LaMg4Cu (#189) was studied in DFT-r2SCAN, where its r2SCAN square-wire resistivity ρ (w = 8 nm, T = 300 K, any SOC correction included) equals 24.1 μΩ cm, its r2SCAN Drude scattering time τ of electrons at 300 K, including any SOC correction equals 11.1 fs, its electrical resistivity due to phonon scattering at 77 K in the Ziman approximation, using r2SCAN with any correction for spin-orbit interaction equals 6.74 μΩ cm, its plasma frequency ω_p (r²SCAN, with any spin-orbit correction) equals 3.41 eV, its temperature coefficient of the phonon-limited resistivity at 300 K equals 0.357 % per K and its maximum-to-minimum directional resistivity ratio from r2SCAN with any spin-orbit coupling correction equals 3.98.
Within DFT-r2SCAN, Y5GeS4 (#87) is found to have a r2SCAN square-wire resistivity ρ (w = 8 nm, T = 300 K, any SOC correction included) of 34.1 μΩ cm, a r2SCAN Drude scattering time τ of electrons at 300 K, including any SOC correction of 8.9 fs, an electrical resistivity due to phonon scattering at 77 K in the Ziman approximation, using r2SCAN with any correction for spin-orbit interaction of 3.25 μΩ cm, a plasma frequency ω_p (r²SCAN, with any spin-orbit correction) of 4.99 eV, a temperature coefficient of the phonon-limited resistivity at 300 K (r2SCAN, with any spin-orbit correction) of 0.367 % per K and a maximum-to-minimum directional resistivity ratio of 1.08.
Ba2In7Ge (#115) was studied in DFT-r2SCAN, where its r2SCAN square-wire resistivity ρ (w = 8 nm, T = 300 K, any SOC correction included) equals 42.5 μΩ cm, its r2SCAN Drude scattering time τ of electrons at 300 K, including any SOC correction equals 9.6 fs, its electrical resistivity due to phonon scattering at 77 K in the Ziman approximation, using r2SCAN with any correction for spin-orbit interaction equals 7.26 μΩ cm, its plasma frequency ω_p (r²SCAN, with any spin-orbit correction) equals 3.99 eV, its temperature coefficient of the phonon-limited resistivity at 300 K (r2SCAN, with any spin-orbit correction) equals 0.340 % per K and its maximum-to-minimum directional resistivity ratio from r2SCAN with any spin-orbit coupling correction equals 7.21.
Sc6ZrS8 (#225) was studied in DFT-r2SCAN, where its r2SCAN square-wire resistivity ρ (w = 8 nm, T = 300 K, any SOC correction included) equals 66.8 μΩ cm, its r2SCAN Drude scattering time τ of electrons at 300 K, including any SOC correction equals 4.0 fs, its electrical resistivity due to phonon scattering at 77 K in the Ziman approximation, using r2SCAN with any correction for spin-orbit interaction equals 10.39 μΩ cm, its plasma frequency ω_p (r²SCAN, with any spin-orbit correction) equals 4.53 eV, its temperature coefficient of the phonon-limited resistivity at 300 K equals 0.358 % per K and its maximum-to-minimum directional resistivity ratio from r2SCAN with any spin-orbit coupling correction equals 1.00.
Within DFT-r2SCAN, Ba5YO6 (#12) is found to have a r2SCAN square-wire resistivity ρ (w = 8 nm, T = 300 K, any SOC correction included) of 91.1 μΩ cm, a r2SCAN Drude scattering time τ of electrons at 300 K, including any SOC correction of 13.0 fs, a phonon contribution to the electrical resistivity at 77 K (Ziman formula) of 7.97 μΩ cm, a plasma frequency ω_p (r²SCAN, with any spin-orbit correction) of 2.55 eV, a temperature coefficient of the phonon-limited resistivity at 300 K (r2SCAN, with any spin-orbit correction) of 0.382 % per K and a maximum-to-minimum directional resistivity ratio from r2SCAN with any spin-orbit coupling correction of 2.14.
ScZrAs2 (I41/amd) was studied in DFT-r2SCAN, where its r2SCAN square-wire resistivity ρ (w = 8 nm, T = 300 K, any SOC correction included) equals 32.5 μΩ cm, its r2SCAN Drude scattering time τ of electrons at 300 K, including any SOC correction equals 8.6 fs, its electrical resistivity due to phonon scattering at 77 K in the Ziman approximation, using r2SCAN with any correction for spin-orbit interaction equals 3.87 μΩ cm, its plasma frequency ω_p (r²SCAN, with any spin-orbit correction) equals 4.54 eV, its temperature coefficient of the phonon-limited resistivity at 300 K equals 0.368 % per K and its maximum-to-minimum directional resistivity ratio from r2SCAN with any spin-orbit coupling correction equals 1.82.
Within DFT-r2SCAN, ScC (#62) is found to have a r2SCAN square-wire resistivity ρ (w = 8 nm, T = 300 K, any SOC correction included) of 109.5 μΩ cm, a r2SCAN Drude scattering time τ of electrons at 300 K, including any SOC correction of 11.2 fs, a phonon contribution to the electrical resistivity at 77 K (Ziman formula) of 7.27 μΩ cm, a plasma frequency ω_p (r²SCAN, with any spin-orbit correction) of 1.85 eV, a temperature coefficient of the phonon-limited resistivity at 300 K (r2SCAN, with any spin-orbit correction) of 0.461 % per K and a maximum-to-minimum directional resistivity ratio from r2SCAN with any spin-orbit coupling correction of 2.43.
Within DFT-r2SCAN, NbAs (#62) is found to have a r2SCAN square-wire resistivity ρ (w = 8 nm, T = 300 K, any SOC correction included) of 66.3 μΩ cm, an electron mean free time in the Drude model at 300 K of 10.5 fs, an electrical resistivity due to phonon scattering at 77 K in the Ziman approximation, using r2SCAN with any correction for spin-orbit interaction of 8.40 μΩ cm, a ħω_p (r²SCAN) of 2.88 eV, a temperature coefficient of the phonon-limited resistivity at 300 K (r2SCAN, with any spin-orbit correction) of 0.366 % per K and a maximum-to-minimum directional resistivity ratio from r2SCAN with any spin-orbit coupling correction of 1.60.
Within DFT-r2SCAN, Ru4Rh5 (I4/mmm) is found to have a r2SCAN square-wire resistivity ρ (w = 8 nm, T = 300 K, any SOC correction included) of 20.2 μΩ cm, a r2SCAN Drude scattering time τ of electrons at 300 K, including any SOC correction of 9.4 fs, an electrical resistivity due to phonon scattering at 77 K in the Ziman approximation, using r2SCAN with any correction for spin-orbit interaction of 1.57 μΩ cm, a plasma frequency ω_p (r²SCAN, with any spin-orbit correction) of 6.25 eV, a temperature coefficient of the phonon-limited resistivity at 300 K (r2SCAN, with any spin-orbit correction) of 0.375 % per K and a maximum-to-minimum directional resistivity ratio from r2SCAN with any spin-orbit coupling correction of 1.17.
NbV2B4 (#71) was studied in DFT-r2SCAN, where its r2SCAN square-wire resistivity ρ (w = 8 nm, T = 300 K, any SOC correction included) equals 21.6 μΩ cm, its r2SCAN Drude scattering time τ of electrons at 300 K, including any SOC correction equals 15.6 fs, its electrical resistivity due to phonon scattering at 77 K in the Ziman approximation, using r2SCAN with any correction for spin-orbit interaction equals 0.65 μΩ cm, its plasma frequency ω_p (r²SCAN, with any spin-orbit correction) equals 4.91 eV, its temperature coefficient of the phonon-limited resistivity at 300 K (r2SCAN, with any spin-orbit correction) equals 0.473 % per K and its maximum-to-minimum directional resistivity ratio from r2SCAN with any spin-orbit coupling correction equals 1.32.
BaCu2Ga (#194) (spin-orbit: if heavy) was studied in DFT-r2SCAN, where its r2SCAN square-wire resistivity ρ (w = 8 nm, T = 300 K, any SOC correction included) equals 26.0 μΩ cm.
Within DFT-r2SCAN, YZr2N2 (#71) is found to have a r2SCAN square-wire resistivity ρ (w = 8 nm, T = 300 K, any SOC correction included) of 40.0 μΩ cm, a r2SCAN Drude scattering time τ of electrons at 300 K, including any SOC correction of 7.9 fs, an electrical resistivity due to phonon scattering at 77 K in the Ziman approximation, using r2SCAN with any correction for spin-orbit interaction of 3.38 μΩ cm, a plasma frequency ω_p (r²SCAN, with any spin-orbit correction) of 4.10 eV, a temperature coefficient of the phonon-limited resistivity at 300 K (r2SCAN, with any spin-orbit correction) of 0.424 % per K and a maximum-to-minimum directional resistivity ratio of 1.56.
Y2RhAg (#123) was studied in DFT-r2SCAN, where its r2SCAN square-wire resistivity ρ (w = 8 nm, T = 300 K, any SOC correction included) equals 17.6 μΩ cm, its r2SCAN Drude scattering time τ of electrons at 300 K, including any SOC correction equals 11.5 fs, its electrical resistivity due to phonon scattering at 77 K in the Ziman approximation, using r2SCAN with any correction for spin-orbit interaction equals 2.66 μΩ cm, its plasma frequency ω_p (r²SCAN, with any spin-orbit correction) equals 5.77 eV, its temperature coefficient of the phonon-limited resistivity at 300 K (r2SCAN, with any spin-orbit correction) equals 0.345 % per K and its maximum-to-minimum directional resistivity ratio equals 1.14.
LiBa4Ag3 (Pmm2) was studied in DFT-r2SCAN, where its r2SCAN square-wire resistivity ρ (w = 8 nm, T = 300 K, any SOC correction included) equals 51.4 μΩ cm, its r2SCAN Drude scattering time τ of electrons at 300 K, including any SOC correction equals 10.8 fs, its electrical resistivity due to phonon scattering at 77 K in the Ziman approximation, using r2SCAN with any correction for spin-orbit interaction equals 12.02 μΩ cm, its plasma frequency ω_p (r²SCAN, with any spin-orbit correction) equals 2.91 eV, its temperature coefficient of the phonon-limited resistivity at 300 K (r2SCAN, with any spin-orbit correction) equals 0.342 % per K and its maximum-to-minimum directional resistivity ratio from r2SCAN with any spin-orbit coupling correction equals 2.61.
Within DFT-r2SCAN, β-V2N is found to have a r2SCAN square-wire resistivity ρ (w = 8 nm, T = 300 K, any SOC correction included) of 39.9 μΩ cm, an electron mean free time in the Drude model at 300 K of 10.54 fs, an electrical resistivity due to phonon scattering at 77 K in the Ziman approximation, using r2SCAN with any correction for spin-orbit interaction of 3.31 μΩ cm, a ħω_p (r²SCAN) of 3.54 eV, a temperature coefficient of the phonon-limited resistivity at 300 K (r2SCAN, with any spin-orbit correction) of 0.409 % per K and a maximum-to-minimum directional resistivity ratio from r2SCAN with any spin-orbit coupling correction of 1.37.
Ti4Al2ON (#164) was studied in DFT-r2SCAN, where its r2SCAN square-wire resistivity ρ (w = 8 nm, T = 300 K, any SOC correction included) equals 50.0 μΩ cm, its r2SCAN Drude scattering time τ of electrons at 300 K, including any SOC correction equals 11.4 fs, its electrical resistivity due to phonon scattering at 77 K in the Ziman approximation, using r2SCAN with any correction for spin-orbit interaction equals 3.05 μΩ cm, its plasma frequency ω_p (r²SCAN, with any spin-orbit correction) equals 3.04 eV, its temperature coefficient of the phonon-limited resistivity at 300 K (r2SCAN, with any spin-orbit correction) equals 0.436 % per K and its maximum-to-minimum directional resistivity ratio from r2SCAN with any spin-orbit coupling correction equals 2.47.